First-principles data

[WC] GaTaZrC (P-3m1) (remark: doubtful: it includes the strain energy of another functional's geometry): enthalpy of formation = -0.69 eV per atom
[PBEsol] Sn₄GeSiC₂ (Pm): near-Fermi-level density of states (DOS, window half-width ≈ 0.2 eV) = 0.227 states/eV per atom
[PBEsol] CaZnSSe (R3m): direction-averaged hole mass m_h (harmonic mean) = 0.507 m_0
[MACE-MPA-0 (machine-learned potential)] PtRbO₆I (P312): bulk modulus = 45 GPa
[PET-OMat-S+D3(BJ) (machine-learned potential)] Zr2I5Br (Amm2): average volume per atom = 35.6 Å³/atom
[r2SCAN] Pd₆Fe₂V (Fmmm) (remark: doubtful): magnetic moment = 0.63 μB per atom
[HSEsol] NiPtIr₄ (Pm): calculated bandgap = 0.00 eV
[r2SCAN] Ga2NSb (P3m1), at 15 GPa: crystallographic density D_x = 7.151 g/cm^3, mean nearest-neighbor separation = 2.081 Å, min. N–1NN distance = 1.879 Å, longest N–X distance (X = first-shell neighbor) = 1.935 Å, change in cell volume = -16.29 %
[SOGGA] Al₂SbAs (R-3m): average volume per atom = 26.6 Å³/atom
[PBEsol] orthorhombic Cu₂GeSe₃, uniaxial strain ε = +1.5% along [010]: near-Fermi-level density of states (DOS, window half-width ≈ 0.2 eV) = 0.151 states/eV per atom, energy difference ΔE with respect to the unstrained lattice = 1.229 meV per atom, uniaxial stress (tension positive) = 1.269 GPa
[OFR2] Mo₃TiSSe₇ (Pm): near-Fermi-level density of states (DOS, window half-width ≈ 0.4 eV) = 0.378 states/eV per atom
[PBEsol] pyrite-type PtO₂, (111) plane strained biaxially by +2.4%, remaining dimensions unchanged: energy difference ΔE with respect to the unstrained lattice = 20.13 meV per atom, direction-averaged in-plane stress σ_ip (positive for tension) = 13.31 GPa